First-principles data

breaking of the H–O bond of surface-bound OH, giving H* and O*, on Rh(111) predosed to 9.9 O per nm², 1.01 nm² cell by harmonic transition-state theory on RPBE//rev-vdW-DF2 (remark: the layer rearranges into a higher form than its reference, and a lower one may exist; the search may have missed a lower arrangement of the layer) -> log10 of the reverse rate coefficient in s⁻¹ per surface site at 300 °C, for unit coverages of the reacting species 7.2
reaction SiHCl3* → SiHCl2* + Cl* on Si-terminated tetragonal MoSi2(112) precovered with 3.6 (Cp) per nm², 1.65 nm² cell by harmonic transition-state theory on RPBE//rev-vdW-DF2 (remark: the layer rearranges into a higher form than its reference, and a lower one may exist; the barrier may be too high, as the path starts above the reactants' lowest state; the search may have missed a lower arrangement of the layer; DFT didn't follow the whole path) -> log10 of the reverse rate coefficient in s⁻¹ per surface site at 300 °C, for unit coverages of the reacting species -4.8